a-Ga2O3-GeO2-WO3 (33.3 mol% Ga2O3 and 26.7 mol% WO3, balance GeO2) was studied in r²SCAN+rVV10 (remark: a learned potential made the glass), where its high-frequency dielectric constant equals 3.21 and its ε_s equals 9.48.
Within DFT-HSE06, P on Si's site in amorphous Hf2Si2O5N2 (remark: this method failed its lab check in oxides; a learned potential made the glass; the carrier often lies away from the defect) is found to have a SD of the (+1/0) level above E_V over sites of 0.29 eV and a SD of the (0/-1) level above E_V over sites of 0.24 eV.